First-principles data

1. Sn2SSe [C2/m, monoclinic]: MACE-MPA-0 (machine-learned potential) ΔEf -0.42 eV atom⁻¹